PBEsol run on zinc indium antimonide (Zn2InSb2) (P-3m1, trigonal) finished: density of states within about 0.2 eV of the Fermi level = 0.309 states/eV per atom, elastic constant C11 = 74.35 GPa, elastic constant C12 = 45.38 GPa, elastic constant C13 = 32.72 GPa, elastic constant C33 = 70.48 GPa, elastic constant C44 = -0.18 GPa
HSE06 run on ordered K0.5Na0.5GeH3 (Pm, monoclinic) finished: calculated band gap = 2.9 eV